Computed values

compound & case & functional & P$_{s}$ along c (ΔP/2) [μC/cm²] \\
\hline
wurtzite-type GaN with scandium substituted on 8.33% of the cation sites & (0001) film at +2% biaxial strain, one quasi-random Ga44Sc4N48 cell, uniform polarization reversal through the layered hexagonal structure & DFT-r2SCAN & 122.1 \\